Computed values

- Ta4ZrNbW2Co4 [Amm2], +0.75% biaxial strain in the (001) plane: PBEsol atomic volume 15 Å³/atom
- HfMnPt2 [I4/mmm]: r2SCAN (remark: without LO-TO splitting) maximum zone-center phonon frequency (no LO-TO splitting) 217 1/cm
- Rb2ZrBr5I [I4mm]: PET-MAD-S 1.6 (machine-learned potential) atomic volume 36 Å³/atom
- LaMo2Sn2C [P4/mmm]: PET-OMAD-S (machine-learned potential) bulk modulus B0 131 GPa